DFT results

the gas-phase dissociative electron attachment e⁻ + ScCl2(NEt2) → ScCl2⁻ + NEt2 was studied in PBE0-D3(BJ)//ωB97X-D3(BJ) (remark: not checked against measurements), where its thermodynamic energy threshold E$_{thr}$ at 0 K equals 2.38 eV.